DFT results

We ran LAK + defect scattering theory on aluminum on the lithium site (AlLi) in AlLi (Fd$\bar{3}$m) (remark: not checked against measurements) and found that its residual resistivity in the dilute limit is 26.0 μΩ cm per at.%.
When Fe on Al's site in CuAl2 (I4/mcm) is calculated with r2SCAN + defect scattering theory (remark: not checked against measurements), the residual resistivity in the dilute limit (averaged over directions) is 8.22 μΩ cm per at.%, the residual resistivity in the dilute limit (along a) is 8.62 μΩ cm per at.% and the residual resistivity in the dilute limit (along c) is 7.43 μΩ cm per at.%.